hydroxylated monoclinic HfO2(001), with 7.6 bridging OH per nm², reaction O-H* + O-InMe2* → (O)2InMe* + CH4 (later ligand exchange; following O-H* + InMe3 → O-InMe2* + CH4; the grafted In is bonded to two O of the surface), 1.06 nm² cell by RPBE//r2SCAN+rVV10 (remark: not checked against measurements) → energy of reaction including desorption of the gaseous product -0.68 eV, reaction energy excluding product desorption -0.52 eV, energy change on desorption of the product molecule (adsorbed → gas) -0.16 eV
otherwise adsorbate-free Ge(001)-(2×1), reaction BCl2* → BCl* + Cl* (decomposition of an adsorbed fragment; the group's Cl moves to a surface Ge atom that is three or more bonds from its site, and its B atom bonds to a surface Ge atom that is bonded to its site) at neighbouring atoms of two dimers in one row (Ge-BCl2 and Ge-Cl), 2.56 nm² cell by rev-vdW-DF2//r2SCAN+rVV10 (remark: not checked against measurements; other bonds change too) → net energy change on reaction, ΔE 0.36 eV
conversion of adsorbed CH3CH and adsorbed oxygen into adsorbed CH3C and adsorbed OH on Pt(111) by r2SCAN+rVV10//rev-vdW-DF2 (remark: not checked against measurements) → reaction energy relative to isolated adsorbed species, without coadsorbate interactions -0.81 eV
reaction Al(N(CH3)2)(CH3)2* → Al(N(CH3)2)(CH3)* + CH3* on Al-terminated D023-ZrAl3(110) by rev-vdW-DF2 (remark: this method puts whole depositions too far uphill) → reaction energy relative to isolated adsorbed species, without coadsorbate interactions -0.10 eV